Computed values

With r²SCAN, we obtain for SrCoIrB<sub>2</sub> [I-4m2, no. 119] a mean atomic volume of 15.1 Å³ per atom.
Calculations on NiRuRh<sub>2</sub> [P4/mmm, no. 123] with r²SCAN yield a mean atomic volume of 13.0 Å³ per atom.